* Sn3Si7 (space group I-4m2), aluminum on the tin site (next to 4 Sn), 6.67% Al: LDA density of states within about 0.4 eV of the Fermi energy 0.149 states/eV per atom